Calculated properties

According to DFT-r2SCAN, P2 Ru4 Zn1 in Pnma, no. 62 has a volume per atom of 13 A^3/atom. At the r2SCAN+rVV10 level, ScGe3Te6 in P21/m shows a volume per atom of 29 A^3/atom. At the DFT-r2SCAN level, Ba4 Bi1 In1 O8 in Cmmm, no. 65 shows a volume per atom of 17 A^3/atom. At the DFT-r2SCAN level, Al5 Co6 Mn1 in Cmmm, no. 65 shows a volume per atom of 11 A^3/atom.